DFT results

## Rb2HgZn2Cl6 [P-1]
r²SCAN+rVV10 results
formation enthalpy: -1.60 eV atom⁻¹

## MoNa2S4 [No. 11]
r²SCAN+rVV10 results
formation enthalpy: -0.94 eV atom⁻¹

## K4HCl3 [No. 65]
r²SCAN+rVV10 results
formation enthalpy: -1.78 eV atom⁻¹

## Mo5V3 [No. 229]
r²SCAN results
formation enthalpy: -0.12 eV atom⁻¹